Computed values

When ScZnSi (space group P63/mmc) is calculated with DFT (r2SCAN), the ⟨ε2^inter⟩ (800–2500 nm) is 22.